HSE06+D3(BJ) predicts that a nanosheet of Ta2Mo3S5Se5 (Cm) (2-layer slab) (remark: doubtful) has a work function of 5.7 eV.
OFR2 predicts that a neutral Zn vacancy (site 2 of 4) in MgCoZn12 (C2/m) (28-atom cell) has a density of states N(E) averaged over approximately E_F ± 0.4 eV of 0.314 states/eV per atom.
DFT-HSE06 gives the point defect S_Se^0 in W2SSeTe2 (P3m1) (24 atoms per supercell) a theoretical width of the largest electronic gap close to E_F of 0.918 eV and a theoretical electronic gap between occupied and empty levels of 0.918 eV.
r²SCAN+SOC gives the point defect H_i^0 in Sr3Si5 (P31m) (24 atoms per supercell) a density of states N(E) averaged over approximately E_F ± 0.4 eV of 0.284 states/eV per atom.